Computed values

Task: estimate the DD-PBE0 on HSE06 geometries result for a nearest-neighbor V_{N}–V_{Si} pair in sinoite (Si2N2O) (q = 0, S = 1/2, approximately C1 symmetry).
Answer: net spin on all the N atoms 0.91 electrons, net spin on all the O atoms 0.08 electrons and net spin on all the Si atoms 0.01 electrons

Task: estimate the DD-PBE0 on HSE06 geometries result for Si_{N} in beta-Si3N4 (q = +2, S = 1/2, 3-fold coordinated N site with a mean Si–N distance of 1.73 Å, approximate C1 symmetry).
Answer: net spin on all the N atoms 0.41 electrons and net spin on all the Si atoms 0.58 electrons